Computed values

When polar orthorhombic (Pca21) ZrO2 with Ga on 6.25% of the cation sites, Sc on 6.25% of the cation sites and compensating vacancies on 3.12% of the O sites (stress-free, one quasi-random Zr28Ga2Sc2O62 cell, single domain, axis 1 the long one and 3 along the polarization as counted from fluorite) is calculated with hybrid DFT (HSE06) (remark: not checked against measurements; the polar phase is strongly distorted; uncertain, as one strain is very soft; functionals disagree widely), the d33 piezoelectric coefficient is -1.2 pm/V.

We ran harmonic transition-state theory on r²SCAN+rVV10//rev-vdW-DF2 on the loss of one H atom from adsorbed CH₂CHCCHCHCHC to the Rh(111) surface, leaving CHCHCCHCHCHC* and H* (remark: the same calculation in rev-vdW-DF2 missed its lab check on barriers; the slab's lower magnetic state isn't used) and found that its log10 of the forward rate constant in s⁻¹ at 200 °C is 10.0, its log10 of the forward rate constant in s⁻¹ at 300 °C is 10.5, its log10 of the forward rate constant in s⁻¹ at 400 °C is 10.9 and its log10(k_rev/s⁻¹) at 300 °C, per site at unit coverages is 7.7.

We ran hybrid DFT (HSE06) on Ga on Mo's site in 3R-MoS2 [R3m] (remark: a charge may not be stable; not checked against measurements) and found that its (2−/3−) thermodynamic transition level above the valence band edge is 1.20 eV and its (2−/3−) thermodynamic transition level below the conduction band edge is 0.14 eV.

When an interstitial iridium atom in monoclinic HfO₂ (spin-polarized, total moment 1 μB at charge state +4 and 0 μB at charge state +3) is calculated with DD-r²SCAN (remark: an unsure charge correction; the host also self-traps holes; such values missed their lab check), the vertical emission energy for radiative hole capture at charge state +3 is 0.32 eV and the vertical photoionization energy for hole emission from charge state +4 is 2.09 eV.

We ran ωB97M-V//ωB97X-D3(BJ) on the reactant complex of the gas-phase abstraction Ru(EtCp)(dmpd) + H → Ru(cyclo[C(CH2CH2)CHCHCHCH])(dmpd) + H2 (doublet; dmpd: 2,4-dimethylpentadienyl) (remark: not checked against measurements) and found that its ΔH(298 K) relative to separated reactants is -80.3 kJ/mol.

When an O atom (bonded to 2 In, 1 Ga and 1 Zn; to 1 In, 1 Ga and 1 Zn without the defect; 2.21 Å from the defect) at an O vacancy (charge +2; the missing O was bonded to 1 In, 2 Ga and 1 Zn; nearest metals Ga at 2.2 Å, Ga at 2.2 Å, In at 2.3 Å, Zn at 2.7 Å and In at 3.3 Å) in amorphous-phase InGaZnO₄ is calculated with LAK on r²SCAN geometries (remark: such values missed their lab check; a learned potential made the glass), the ¹⁷O quadrupolar coupling constant C_Q is -2.60 MHz.

We ran scalar-relativistic r²SCAN on the Te + Au system (two neutral atoms in free space) (lowest state identified, negative values mean the gold end is negative) and found that its dipole moment at a separation of 0.9 Å is 6.66 D, its dipole moment at a separation of 1 Å is -2.33 D, its dipole moment at a separation of 1.1 Å is -1.37 D, its dipole moment at a separation of 1.2 Å is -0.49 D, its dipole moment at a separation of 1.3 Å is -0.20 D and its dipole moment at a separation of 1.4 Å is 0.41 D.

When (benzene)(1,3-cyclohexadiene)ruthenium adsorbed on Si(100)-(2×1):H with one H per dimer atom (in-plane cell area 1.18 nm², pressure of the gas 10 Pa) is calculated with transition-state theory on r²SCAN+rVV10 (remark: not checked against measurements), the log10 θ_mol,eq (fractional, non-reactive) at 250 °C is -8.6.

We ran PBE0-D3(BJ) on the gas-phase reaction In(nPr)3 → InH(nPr)2 + propene (remark: not checked against measurements) and found that its Δ‡H at 298 K (one step) is 137.1 kJ/mol and its single-step entropy of activation, ΔS‡, at 298 K and 1 bar is 5 J/(mol K).

We ran r²SCAN+rVV10 on MoCl5 adsorbed on a full inhibitor layer of aniline (bound by aniline + OH* → C6H6N* + H2O; 3.6 per nm²) on wurtzite CoO(0001) with 5.7 bridging OH per nm² (a model of cobalt's native oxide) (1.40 nm² cell) (remark: not checked against measurements; includes a rearrangement of the surface; it binds more strongly between the inhibitors; the adsorbed precursor is ionized, so this holds only at about one per cell) and found that its energy change on adsorption of the intact molecule (negative if bound) is -1.87 eV.

When Re on Mo's site in free-standing monolayer MoSi2N4 is calculated with r²SCAN+rVV10 (remark: depends on the cell's size; not checked against measurements), the E_form (neutral, hcp Re and bcc Mo references) is 2.21 eV.

When a Zn atom (with a share of the trapped electrons; neighbours O at 1.95, 1.98 and 2.37 Å; nearest metal Zn at 2.41 Å; 2.38 Å from the defect) at interstitial H (charge -1; as a hydroxyl; nearest metals Zn at 2.4 Å, Zn at 2.4 Å, Zn at 2.6 Å, Zn at 2.6 Å and Zn at 2.7 Å) in amorphous Ga-Zn-O with Ga:Zn = 1:5 is calculated with DFT (r2SCAN) (remark: a learned potential made the glass; metals trap two of the electrons, and in HSE06 such forms are almost never as stable as charge +1; includes a lasting rearrangement of the glass), the excess s-electron population in the atomic sphere over that of the same atom in the absence of the defect is 0.10.

When hafnium replacing indium in c-In₂O₃ (In site with C2 symmetry, charge state +1, free-carrier scattering neglected, defect concentration 1 × 10²⁰ cm⁻³, at 300 K, within the RTA) is calculated with PBEsol (partly with r²SCAN force constants) + T-matrix and Boltzmann transport (remark: the same calculation in r2SCAN missed its lab check on dopants that give free carriers; the defect's scattering is probably a little low), the upper cutoff frequency for 50% of the cumulative phonon thermal conductivity is 1.5 THz and the phonon mean free path Λ corresponding to a normalized cumulative thermal conductivity of 50% is 120 nm.

We ran PBEsol on r²SCAN+rVV10 geometries on the TiN/Ga₀.₆₇Sc₀.₃₃N/TiN stack in short circuit ((0001)-oriented wurtzite film, Ti-terminated (111) electrodes) (8-cation-layer film, minority cations ordered in zigzag chains, rocksalt TiN electrodes strained to the film lattice, monodomain) (remark: the same calculation in r2SCAN+rVV10 missed its lab check; an interface reacted; includes any change in the interface's bonding) and found that its switching-induced shift of the electron injection barrier (P away from minus toward the electrode) is 0.68 eV.

We ran DFT (r2SCAN) on NbLiO₃ [R3c] (LiNbO₃ prototype, [0001] compression, all other stresses zero) and found that its d(Nb–O) of the most stretched bond at compressive strain ε_c = 10% is 2.079 Å, its d(Nb–O) of the most stretched bond at compressive strain ε_c = 12% is 2.074 Å, its d(Nb–O) of the most stretched bond at compressive strain ε_c = 14% is 2.070 Å and its d(Nb–O) of the most stretched bond at compressive strain ε_c = 16% is 2.069 Å.

We ran DFT (r2SCAN) on an O atom (of a hydroxyl; neighbours Zn at 2.03 Å (which has 4 O), Zn at 2.11 Å (5 O), In at 2.18 Å (6 O); H at 0.983 Å; 0.98 Å from the defect) at interstitial H (charge +1; as a hydroxyl; nearest metals In at 2.5 Å, Zn at 2.5 Å, Zn at 2.5 Å, Ga at 2.9 Å and In at 3.2 Å) in amorphous oxide with a metal composition of In:Ga:Zn = 1:1:2 (remark: not checked against measurements; a learned potential made the glass; without the cell's charged background, about 0.2 eV higher per unit of positive charge; with the core hole its sign may differ) and found that its initial-state O 1s core-level binding energy shift relative to the O average in the defect-free film is 1.27 eV and its change in the atom's initial-state O 1s binding energy on introducing the defect is 1.81 eV.

When loss of F⁻ from gaseous SiF₂ClI⁻ to give SiFClI is calculated with ωB97M-V//ωB97X-D3(BJ) (remark: not checked against measurements), the D(0 K) is 4.26 eV.

We ran PBEsol at r²SCAN's lattice on the nitrogen self-interstitial in wurtzite AlN (charge state +1, Cs symmetry) and found that its N–N bond length at the defect is 1.277 Å.

When an In atom (neighbours O at 2.07, 2.09, 2.21 and 2.37 Å; H at 1.78 Å; nearest metal Zn at 3.15 Å; 1.78 Å from the defect) at an O vacancy holding two H (charge 0; as two H on metals; the missing O was bonded to 3 In and 1 Zn; nearest metals In at 2.1 Å, In at 2.2 Å, Zn at 2.3 Å, In at 3.1 Å and In at 3.2 Å) in amorphous oxide with a metal composition of In:Ga:Zn = 10:1:1 is calculated with HSE06 on r²SCAN geometries (remark: such values missed their lab check, which had only other elements; a learned potential made the glass), the C_Q (e²qQ/h) of ¹¹⁵In is 249 MHz and the η (EFG) is 0.32.

When titanium replacing hafnium in ordered Hf₀.₅Zr₀.₅O₂ [Pc] (polar orthorhombic phase, Hf and Zr in alternate (001) planes, charge -2, spin 1, about C1 symmetry, nucleus: Zr with 7 O at 2.05 to 2.34 Å, 3.38 Å from the atom with the most spin) is calculated with r²SCAN on HSE06 geometries (remark: hardly checked against measurements for such a metal; the isotropic part is numerically unsure by about 3 MHz; the isotropic part lacks core polarization; in a test radical the isotropic part was over 25% off the all-electron value), the a_iso(⁹¹Zr) is 3.20 MHz.

We ran transition-state theory on r²SCAN+rVV10 on the reaction [C2H3O2]* + Ru(dmbd)(CO)3 → [C2H3O2]Ru(dmbd)(CO)2* + CO (Ru(dmbd)(CO)3 = tricarbonyl(2,3-dimethylbutadiene)ruthenium) at a full inhibitor layer of acetic acid (bound by AcOH + NH2* → C2H3O2* + NH3; 4.3 per nm²), less one molecule per cell, on amorphous Si₃N₄ surface with 4.3 NH₂ nm⁻² and 4.3 NH nm⁻² (in-plane cell area 1.16 nm², pressure of the gas 10 Pa) (remark: not checked against measurements; an unconfirmed saddle; its edge-sharing tetrahedra may be unusually reactive; one patch of a glass that a learned potential made; the slab has a lower form; with estimated vibrations) and found that its log10 of the forward prefactor in s⁻¹ at 250 °C, with the adsorbed state as the initial state is 11.4 and its lg(k/s⁻¹) for the reaction starting from the adsorbed state, 250 °C is -5.7.

When the gas-phase dissociative electron attachment e⁻ + Zr(OEt) → Zr⁻ + OEt is calculated with B2GP-PLYP-D3(BJ)//ωB97X-D3(BJ) (remark: not checked against measurements; spin-contaminated; an atom's spin-orbit lowering may be too small; a structure keeps a stray imaginary mode), the thermodynamic energy threshold E_thr at 0 K is 4.64 eV.

When the gas-phase reaction GeMe3(NMe2) → GeHMe3 + MeN=CH2 is calculated with PBE0-D3(BJ) (remark: not checked against measurements), the ΔrH(298 K) is 112.1 kJ/mol and the reaction entropy change at 298 K, 1 bar is 162 J/(mol K).

We ran DFT (r2SCAN) on w-ZnO:Mg with Mg at 33.3% of cation sites ((0001) film, -3% epitaxial strain, one Zn₃₂Mg₁₆O₄₈ SQS supercell) (remark: not checked against measurements) and found that its lattice parameter a is 3.150 Å and its cell parameter c is 5.326 Å.

When gaseous Al(N(CH3)2)Cl2 (partial pressure 10 Pa in 100 Pa of N₂) is calculated with unimolecular rate theory on CCSD(T)//PBE0-D3(BJ) (remark: the same calculation in ωB97M-V missed its lab check on main-group rates), the decadic logarithm of the overall unimolecular decomposition rate by single-step reactions, in s⁻¹, at 100 °C is -10.3, the decadic logarithm of the overall unimolecular decomposition rate by single-step reactions, in s⁻¹, at 200 °C is -5.3, the decadic logarithm of the overall unimolecular decomposition rate by single-step reactions, in s⁻¹, at 300 °C is -2.0, the decadic logarithm of the overall unimolecular decomposition rate by single-step reactions, in s⁻¹, at 400 °C is 0.3 and the decomposition temperature at a total one-step unimolecular rate of 0.01 s⁻¹ is 300 °C.

We ran DFT (r2SCAN) on silicon diffusion by exchange with a vacancy in Al₃Ti [I4/mmm] (substitutional on the Al site, paired with V_Al) (remark: not checked against measurements; an upper bound; activation energies built on it missed their lab check) and found that its migration barrier within the (001) plane is 1.11 eV, its upper bound on the migration barrier for three-dimensional diffusion is 1.33 eV and its peak energy of the highest impurity–vacancy exchange step, measured from the most strongly bound impurity–vacancy pair is 1.06 eV.

When wurtzite GaN with Mg on 12.5% of the cation sites and Zr on 12.5% of the cation sites (stress-free, one quasi-random Ga36Mg6Zr6N48 cell, single domain) is calculated with DFT-LDA (remark: not checked against measurements), the e33 is 1.85 C m⁻², the e31 is -0.61 C m⁻², the e15 is -0.30 C m⁻² and the effective piezoelectric stress coefficient e31,f of a clamped film is -1.43 C m⁻².

We ran LAK on r²SCAN geometries on a Ga atom (bonded to 4 O at 1.81 to 1.92 Å) (the 3rd highest in coupling of 3 such) in amorphous oxide with a metal composition of In:Ga:Zn = 1:2:1 (quenched, defect-free, sample ID 2) (remark: such values missed their lab check; a learned potential made the glass; the sign means little, as η is near 1) and found that its ⁷¹Ga quadrupole coupling C_Q (eQV_zz/h) is -21.7 MHz.

We ran optB88-vdW//rev-vdW-DF2 on the reaction Ru(PhEt)(chd)* → Ru(PhEt)* + chd* on Ru(0001) precovered with 10.1 H per nm² (1.59 nm² cell, PhEt: ethylbenzene, chd: 1,3-cyclohexadiene) (remark: the same calculation in rev-vdW-DF2 missed its lab check on clean surfaces' barriers; the search may have missed a lower arrangement of the layer; the clean surface's value is doubtful; only an estimate, as no saddle converged; it binds differently on the clean surface) and found that its TS energy shift, covered minus clean surface, gas-referenced is 2.24 eV.

We ran rev-vdW-DF2 on Cl atom adsorbed on the Mo(321) surface and found that its d_min(Cl–Mo), adsorbate Cl to surface Mo is 2.46 Å.

We ran r²SCAN-D4//ωB97X-D3(BJ) on Br⁻ formation from gaseous MoBr(CO)₃ by electron-induced ion-pair dissociation, leaving Mo(CO)₃⁺ (remark: not checked against measurements) and found that its thermodynamic energy threshold E_thr at 0 K is 7.99 eV.

We ran B2GP-PLYP-D3(BJ)//ωB97X-D3(BJ) on the gas-phase dissociative electron attachment e⁻ + Ni(acac) → Ni⁻ + acac (acac: acetylacetonato) (remark: not checked against measurements) and found that its thermodynamic energy threshold E_thr at 0 K is 3.18 eV.